DFT results

formula	symmetry	case	theory	remark	result
Ge–Sn bond cleavage in GeH2(OH)-SnH3 (a cluster model of GeSn) by OH⁻ in aqueous solution	-	microsolvated by 3 additional H2O, c(etchant) = 1 mol/L, direct path without an adduct	r2SCAN-D4/SMD//B3LYP-D4	this method missed its lab check	overall free-energy barrier ΔG‡ (25 °C, largest climb from the reactants or any earlier minimum) 70.3 kJ mol⁻¹; lg(k/s⁻¹) per bond from Eyring theory at 25 °C and c(etchant) = 1 mol/L 0.5
HfZrO4	Pc	F on O's site, polar orthorhombic phase, Hf and Zr in alternate (001) planes, charge -1, on the O site with 2 Zr at 2.03 to 2.16 Å and 1 Hf at 2.13 Å, atom: F with 2 Zr at 2.21 to 2.24 Å, 1 Hf at 2.26 Å and 6 O at 2.44 to 2.84 Å, part of the defect	r2SCAN	-	ground-state q_Bader(F) -0.81 e
clean copper (111) surface	-	ordered monolayer of the amine C4H11N (R-NH2 → RNH2*, R = butyl), Γ = 3.64 molecules nm⁻², 1/cell	BEEF-vdW on rev-vdW-DF2 geometries	this kind of calculation missed its lab check; such changes were mostly too negative	work function difference (coated minus uncoated) -2.35 eV
bare Co(0001) surface	-	C atom (bonded to H, O and C, and to Co of the surface) of intact adsorbed MeCHO, coverage 1.19 × 10¹⁴ cm⁻²	PBEsol ΔSCF on r2SCAN+rVV10 geometries	not checked against measurements	core-level C 1s binding-energy shift (relative to C bonded to H, O and C in gaseous MeCHO, after adding the adsorbate-free surface's work function) -3.94 eV
aqueous cleavage of the Ge-S bond of Ge(OH)3-SGeH3 (a cluster model of sulfur-passivated germanium) by HF	-	plus 3 explicit H2O, etchant conc. 1 M, proceeding associatively	PBE0-D3(BJ)/SMD//B3LYP-D4	this method missed its lab check; a lower path may exist	overall free-energy barrier ΔG‡ (25 °C, largest climb from the reactants or any earlier minimum) 77.9 kJ mol⁻¹; lg(k/s⁻¹) per bond from Eyring theory at 25 °C and c(etchant) = 1 mol/L -0.9
hexagonal LaAuGe	P63mc, hexagonal	structure optimized with r2SCAN	PBEsol + Boltzmann transport with a constant mean free path	the same calculation in r2SCAN missed its lab check; the mean Hall coefficient's sign depends on the scattering that is assumed; so anisotropic that a polycrystal's value can lie far from the mean	ordinary low-field Hall coefficient RH for B ∥ a at 295 K (negative for electrons) -11.2 ×10⁻¹⁰ m³/C; low-field ordinary Hall coeff. (295 K, B ∥ c, n-type negative) -3.59 ×10⁻¹⁰ m³/C; orientation-averaged normal Hall coefficient at 295 K (low field, negative for n-type conduction) -8.63 ×10⁻¹⁰ m³/C
Si(100)-(2×1) with Cl-saturated dimers (1 Cl on each dimer Si)	-	one impact of a neutral 15 eV Ar atom, incident along the normal, aimed at a point 0.1 Å from the middle of the widest gap between the top atoms, on a line that passes 1.90 Å from Si 1.2 Å below the top and 0.15 Å from Si 2.5 Å below the top, slab at 0 K, at the moment of the greatest force on the projectile	PBEsol on r2SCAN geometries	not checked against measurements; one trajectory, not a mean	potential energy change ΔE_pot from the resting slab and far-off projectile 8.53 eV
α-Al2O3	R-3c, rhombohedral	iron in an interstitial position (Fe_i)	HSE06	a lower state may be missing; this method missed its lab check	minimum stable charge q_min -2 e
elementary step CNH* → NH* + C* on Mo3Si(110) with Si termination	-	-	harmonic transition-state theory on optB88-vdW//rev-vdW-DF2	the same calculation in rev-vdW-DF2 missed its lab check on barriers	log10 of the forward rate constant in s⁻¹ at 200 °C -1.3; log10 of the forward rate constant in s⁻¹ at 300 °C 0.8; log10 of the forward rate constant in s⁻¹ at 400 °C 2.3; log10 of the reverse rate constant in s⁻¹ at 300 °C, per site at unit coverages 2.8
amorphous HfO2 with 6.7 OH per nm²	-	reaction BuSH → SBu* + H* (by S-H scission; BuSH = butanethiol), 1.19 nm² cell	HSE06-D3(BJ)//r2SCAN+rVV10	r2SCAN+rVV10 missed its lab check on barriers; one patch of a glass that a learned potential made	activation barrier from the adsorbed state 0.31 eV; ETS relative to the separated reactants -0.96 eV
α-quartz SiO2	-	gallium-hydrogen pair (Ga_Si–H_i), μ_tot(q = 0) = 0 μB, μ_tot(q = -1) = 1 μB	DD-r2SCAN	it has rearranged away from the named sites; one charge is never the lowest (negative U)	charge-state transition level (0/-) referenced to the VBM 9.14 eV; charge-state transition level (0/-) under the CBM 1.44 eV
ZnTe	-	iodine on the tellurium site (ITe)	r2SCAN+rVV10	-	Bader charge of the I atom in charge state +1 -0.45 e; Bader charge of the I atom in charge state -1 -0.48 e
gaseous SnCp(OH)	-	name: (cyclopentadienyl)(hydroxo)tin	ωB97M-V//ωB97X-D3(BJ)	-	Sn 5p weight in the excess-electron MO of the rearranged anion 90 %; C 2p weight in the excess-electron MO of the rearranged anion 5 %; rms radius of the added electron's orbital after rearrangement of the anion 2.2 angstrom
orthorhombic Si2N2O	Cmc21, orthorhombic	carbon on the nitrogen site (CN), in the q = +1 charge state	r2SCAN	-	average net Bader charge of 2 silicon atoms at a distance of 3.2 Å from the defect centre 3.13 e; net atomic charge from Bader analysis for one Si atom 3.5 Å from the center of the defect 3.13 e
amorphous oxide with a metal composition of In:Ga:Zn = 3:1:1	-	O atom (neighbours Ga at 1.88 Å (which has 4 O), In at 2.13 Å (5 O), In at 2.20 Å (5 O), In at 2.59 Å (4 O); 2.74 Å from the defect) at an O vacancy (charge 0; the missing O was bonded to 2 In and 1 Zn; nearest metals In at 2.0 Å, Zn at 2.1 Å, In at 2.6 Å, In at 2.7 Å and Ga at 3.4 Å)	r2SCAN ΔSCF	not checked against measurements; a learned potential made the glass; it may ionize in a larger cell	O 1s core-level shift (CLS) from the mean O binding energy in the pristine film 0.83 eV
amorphous oxide with a metal composition of In:Ga:Zn = 1:4:1	-	In atom (bonded to 5 O at 2.09 to 2.25 Å), quenched, defect-free, sample ID 1	LAK on r2SCAN geometries	such values missed their lab check, which had only other elements; a learned potential made the glass; the sign means little, as η is near 1	quadrupole coupling constant C_Q of ¹¹⁵In -241 MHz
MoSi2	-	[3-31]-oriented step edge on the (110) face, C11b structure, unreconstructed, one layer high, from the vicinal (2 1 -3) surface with terraces 3.4 Å wide, mean over the Si atoms with 9 neighbours within 3.13 Å	PBEsol	-	atomic shift from the bulk-truncated position perpendicular to the vicinal plane (positive toward the vacuum) 0.10 angstrom; mean bond-length relaxation (d − d_bulk)/d_bulk 0.1 %
Si3Ge (space group P-4m2) with 4.17% of the Si atoms replaced by Al (1.5×10²¹ cm⁻³)	-	ordered alloy, periodic array of neutral dopants, site beside 2 Si and 2 Ge, at the undoped r2SCAN lattice, site symmetry mm2, no spin-orbit coupling	r2SCAN	the same calculation in HSE06 missed its lab check; another form is close in energy, and other methods may prefer it	hole conductivity effective mass 0.380 m_e; unscreened plasma energy ħω_p 2.34 eV
molecular O2 trapped interstitially in an amorphous In/Ga/Zn oxide, In:Ga:Zn = 1:3:6	-	averaged over void-adjacent sites	DD-PBE0	a learned potential made the glass; not checked against measurements, and a related check on crystals missed	charge-state transition level (0/2-) under the CBM 1.18 eV; charge-state transition level (0/-) under the CBM 1.21 eV; charge-state transition level (-/2-) under the CBM 1.16 eV
IrF6 on Al-precovered Ir(111) (11.6 Al/nm²)	-	slab cell with a surface area of 1.03 nm²	r2SCAN+rVV10//rev-vdW-DF2	the same calculation in rev-vdW-DF2 missed its lab check on clean surfaces; the surface itself rearranges; an adsorbed state may be short-lived; it may split as it lands; the search may have missed a lower arrangement of the layer; it binds differently on the clean surface	adsorption energy relative to that on the clean surface (positive = destabilized) -4.56 eV
AlN(10-10) (clean surface)	-	surface N atom (bonded to 3 Al, and to Si of the adsorbate; 0.2 Å above the adsorbate-free surface's top heavy atom) beside reacted SiMe4 (split into C3H9Si (on Al and N) and CH3 (on Al)), coverage 1.08 × 10¹⁴ cm⁻²	r2SCAN ΔSCF on r2SCAN+rVV10 geometries	its lab check passed, but had no case like this; other products may be lower	N 1s BE (vs. E_vac of the adsorbate-free surface, one-point calibration to experiment) 401.94 eV; ΔBE(N 1s) vs. the substrate peak 0.83 eV; N 1s core-level shift excluding final-state screening, relative to the same line of the substrate 0.66 eV; screening component of the substrate-referenced nitrogen 1s binding-energy shift 0.17 eV
SiO2 on Si(001) under 1.5% biaxial compression	-	Si dangling bond (backed by three Si, a model of the Pb1 centre) near the interface, 1.0 Å from interface 1 on the Si side	HSE06	one site in one model; this method missed its lab check	isotropic part of the 29Si hyperfine tensor at the atom with the largest spin, charge state 0 -337.5 MHz
CCCCO adsorbate on Ru(10-11)	-	-	optB88-vdW//rev-vdW-DF2	the same calculation in rev-vdW-DF2 missed its lab check	energy of formation from CH4(g), H2O(g) and H2(g) 5.28 eV
β-Si3N4(0001) with 6.0 NH2/nm² and 6.0 NH/nm²	-	band of the C-H stretch of CH3 bonded to N (mixed with the symmetric C-H stretch of CH2 bonded to C and N; the 4th highest in wavenumber of 4 such; 2 modes per cell) at the reacting site after the step N-H* + Hf(NEtMe)4 → N-Hf(NEtMe)3* + HNEtMe, 1.5 nm² per periodic cell	r2SCAN+rVV10	such values missed their lab check in r2SCAN+rVV10; the product may have lower forms	intensity-weighted ⟨ν̃_harm⟩ 2903 cm-1; anharmonicity-corrected wavenumber (Morse model) 2765 cm-1; ν̃_harm with H replaced by ²H 2096 cm-1
gas-phase dissociative ionization e⁻ + SiMe(CF3) → Si(CF3) + CH3⁺ + 2 e⁻	-	-	r2SCAN-D4//ωB97X-D3(BJ)	not checked against measurements	thermochemical onset at 0 K 13.20 eV
gas-phase bond fission of AlOBr yielding AlO + Br	-	-	ωB97M-V//ωB97X-D3(BJ)	not checked against measurements	bond dissociation energy D_0 3.63 eV
ZnO	-	sodium on the zinc site (NaZn), defect charge -1, conc. 1E20 cm-3, w/o free-carrier scattering, directional avg.	PBEsol (partly with r2SCAN force constants) + T-matrix and Boltzmann transport	the same calculation in r2SCAN missed its lab check on dopants that give free carriers	lattice thermal conductivity κL at 300 K in the mass-only approximation for defect scattering 42.4 W/mK
amorphous GaZnO_x (Ga/Zn = 1/1)	-	O atom (of a hydroxyl; neighbours Ga at 1.85 Å (which has 4 O), Zn at 2.03 Å (4 O), Zn at 2.47 Å (3 O); H at 0.977 Å; 0.98 Å from the defect) at interstitial H (charge -1; as a hydroxyl; nearest metals Ga at 2.5 Å, Ga at 2.5 Å, Zn at 2.5 Å, Zn at 2.6 Å and Zn at 2.8 Å)	r2SCAN	not checked against measurements; a learned potential made the glass; metals trap two of the electrons, and in HSE06 such forms are almost never as stable as charge +1; without the cell's charged background, about 0.2 eV higher per unit of positive charge; with the core hole its sign may differ	initial-state chemical shift of the O 1s binding energy from its mean in the defect-free film 0.31 eV; change in the atom's initial-state O 1s binding energy on introducing the defect 0.13 eV
surface reaction of acac ligands with adsorbed NH3 to adsorbed Hacac and NH2 on Ni(111)	-	Hacac: acetylacetone (enol), acac: acetylacetonate	harmonic transition-state theory on optB88-vdW//rev-vdW-DF2	the same calculation in rev-vdW-DF2 missed its lab check on barriers	log10 of the forward reaction rate per site in s⁻¹ at unit coverages and 200 °C 2.8; log10 of the forward reaction rate per site in s⁻¹ at unit coverages and 300 °C 4.4; log10 of the forward reaction rate per site in s⁻¹ at unit coverages and 400 °C 5.5; log10 of the reverse rate constant in s⁻¹ at 300 °C, per site at unit coverages 9.3
gas-phase reaction ScH3 + H2O → ScH2(OH) + H2	-	-	r2SCAN-D4//PBE0-D3(BJ)	not checked against measurements	reaction enthalpy at 298 K -198.4 kJ mol⁻¹
a-C:H (36 at.% H, C96H54)	-	reaction C=C + H2O → C(OH)-CH of one molecule with one C=C bond, at one 1.33 Å bond picked as typical, with the attacked C bonded to 3 C, and the double bond's other C to 3 C at angles of 108° and 125° to the bond	r2SCAN+rVV10	the glass is a bond-switching model; the highest of 2 saddles	change in zero-point energy from the isolated gas molecule and empty glass to the transition state 0.05 eV
an isolated pair of neutral Tl atoms	-	lowest electronic state found, the interaction energy over the bare nuclei's repulsion	scalar-relativistic r2SCAN	not checked against measurements; lacks spin-orbit coupling, which matters here	screening function Φ(R = 2 Å) 0.000103; screening function Φ(R = 2.2 Å) 2.88e-05; screening function Φ(R = 2.4 Å) -7.71e-06; screening function Φ(R = 2.6 Å) -2.46e-05